Calculated properties

* CHC adsorbed on Rh(111) precovered with 4.0 CH3C per nm², 1.01 nm² cell: rev-vdW-DF2 (remark: this method missed its lab check on clean surfaces) formation energy relative to CH4(g) and H2(g) 2.61 eV, ΔΔE_ads vs. clean surface (positive = weaker binding) 0.17 eV